DFT results

OsNiF6 (R-3) by PBEsol+SOC => net moment 0.45 μB per atom
Ti2Ni4SnGa (P4/mmm) by DFT (r2SCAN) => lowest optical phonon at the zone centre (negative if imaginary) 95.24 cm⁻¹